Simulation summary

α-cristobalite SiO2(101) with 4.9 single silanols per nm², reaction O-GaEt2* + N2H4 → O-GaEt(NHNH2)* + C2H6 (co-reactant's ligand exchange; following O-H* + GaEt3 → O-GaEt2* + C2H6; the grafted Ga is bonded to one O and one OH of the surface), 1.63 nm² cell | HSE06-D3(BJ)//r²SCAN+rVV10 (remark: r2SCAN+rVV10 missed its lab check on barriers) | E_a (from the adsorbed state) 1.27 eV | transition-state energy relative to the separated reactants 0.11 eV | reverse barrier from the adsorbed products 0.96 eV
unpassivated Ge(100) p(2×2) surface with buckled dimers, reaction ZrCl4 → ZrCl3* + Cl* (dissociative adsorption), surface cell area 1.28 nm² | RPBE//r²SCAN+rVV10 (remark: r2SCAN+rVV10 missed its lab check on barriers) | activation barrier from the adsorbed state 0.18 eV | transition-state energy relative to the separated reactants 0.11 eV | reverse reaction barrier 0.01 eV